Calculated properties

Crystal  Symmetry  System  Functional  Remark  Result
rubidium lithium rhodium hydride (Rb2LiRhH6)  No. 164  (11-20)-oriented surface, 5.9 Å thick film  r²SCAN+D3(BJ)  -  ionization potential 4.2 eV
sodium zirconium selenide (Na2ZrSe3)  No. 12  (010)-oriented surface, 12.0 Å thick film  mBEEF  doubtful: it includes the strain energy of another functional's geometry  surface energy 0.7 J/m2
6H-barium ruthenium trioxide  No. 194  substitutional Mn impurity at the Ru site (site 2 of 2), 1 in every 6 substituted  GGA-PBEsol  -  largest spin moment on one atom 2.236 μB
Cu-Sn-Bi compound Cu4Sn3Bi  No. 25  -  HSE  -  formation energy 0.0 eV/atom
barium copper oxide (BaCu3O4)  No. 65  substitutional Se impurity at the Cu site (site 2 of 2), 1 in every 12 substituted  r²SCAN  -  net spin moment of the cell 3.001 μB; largest spin moment on one atom 0.592 μB
tetragonal triuranium silicide  -  (101)-oriented surface, 4.8 Å thick film  DFT-LDA  -  density of states within about 0.2 eV of the Fermi level 2.956 states/eV per atom
Li4TeO5  No. 2  substitutional N impurity at the O site (site 5 of 5), 1 in every 20 substituted  GGA-PBEsol  -  net spin moment of the cell 1 μB; largest spin moment on one atom 0.627 μB
Sc2C3N6  No. 12  neutral O interstitial defect, 33-atom host supercell  r²SCAN  -  theoretical widest gap near the Fermi level 2.256 eV; theoretical gap between filled and empty levels 2.256 eV